| Crystal | Symmetry | Theory | Electron-phonon resistivity at room temperature along the direction of highest conductivity [μΩ-cm] | Electrical resistivity anisotropy ratio (max/min) | Phonon-limited electrical resistivity at 77 K from the Ziman formula [μΩ-cm] | Phonon-limited (1/ρ)(dρ/dT) at room temperature [% per K] | Drude relaxation time at room temperature [fs] | DFT-PBEsol intraband plasma frequency [eV] |
|---|---|---|---|---|---|---|---|---|
| beta1-NiZn | P4/mmm | DFT (PBEsol) | 2.43 | 2.00 | 0.56 | 0.362 | 32.7 | 6.41 |